r2SCAN+rVV10 run on BaFe2H6 in P6/mmm, hexagonal, (10-11) surface plane, film thickness 12.3 Å (remark: doubtful: it includes the strain energy of another functional's geometry) finished: γ_surf = 0.80 J/m^2
SevenNet-l3i5 (machine-learned potential) run on HfNi2Ga in Fm-3m, cubic, (110) surface plane, film thickness 8.5 Å finished: γ_surf = 1.32 J/m^2
GGA-PBEsol run on Ti2Ru3Ga in P4/mmm, tetragonal, (101) surface plane, film thickness 11.5 Å finished: γ_surf = 2.98 J/m^2
LDA run on Ag3O4 in P21/c, (010) surface, 13.8 Å film (remark: doubtful: it includes the strain energy of another functional's geometry) finished: γ_surf = 1.27 J/m^2